Simulation summary

HSE06 hybrid DFT run on (001)-oriented alpha-gallium dibromide surface (Pnna), t_film = 10.0 Å finished: ionization potential = 7.3 eV
HSE06 hybrid DFT run on (010)-oriented NaHClBr surface (Cm), t_film = 8.8 Å finished: ionization potential = 7.5 eV
HSE06 hybrid DFT run on SiGe (Pmma), (001) surface, 16.6 Å film, hydrogen-capped finished: ionization potential = 4.9 eV
LDA+SOC run on UO2F2 (R-3m), sheet, 1 layer finished: ionization potential = 8.9 eV
HSE06 hybrid DFT run on BaTiNiAs2, (100) film, about 12 Å thick, with Zr for the outermost Ti (remark: doubtful) finished: ionization potential = 3.9 eV
HSE06 hybrid DFT run on WAlO4 (tungsten aluminum oxide) (P21/c), (001) facet, t_film = 10.0 Å finished: ionization potential = 4.5 eV
TASK run on Ga3PAs2, film, in (010) orientation,, t_film ≈ 10 Å, surface ∥ parent {10-10}_hex finished: ionization potential = 5.1 eV
WC run on (010)-oriented ScSbTe3 surface (Pnma), t_film = 8.4 Å finished: ionization potential = 5.0 eV
HSE06 hybrid DFT run on Bi2S2Se, sheet finished: ionization potential = 6.9 eV
HISS run on TlNbOF4 (C2), (100) surface, 9.3 Å film finished: ionization potential = 9.2 eV
r2SCAN meta-GGA run on (010)-oriented AgInSTe surface (Cc), t_film = 4.3 Å finished: ionization potential = 5.9 eV
HSE06 hybrid DFT run on (001)-oriented Sn2GeSi surface (P21/m), H-passivated thin film, t = 7.0 Å finished: ionization potential = 5.0 eV